DFT results

Within PBEsol on HSE06 geometries, the complex formed by a Si-on-Al substitution and the Al vacancy in alpha-aluminium oxide [R-3c, No. 167] (charge -1, spin 1/2, about C1 symmetry, nucleus: Al with 6 O at 1.84 to 1.99 Å, 1.99 Å from the atom with the most spin) is found to have a quadrupole coupling eQVzz/h of ²⁷Al of 3.37 MHz and a net spin on the atom (in its Voronoi cell) of -0.004 electrons.